DFT results

cristobalite-type boron phosphate by r²SCAN+rVV10 -> E_form -2.52 eV/atom
BaS8 in C2 by r²SCAN -> density 2.55 g cm⁻³, energy relative to competing phases 50 meV atom⁻¹, cohesive energy per atom 3.37 eV/atom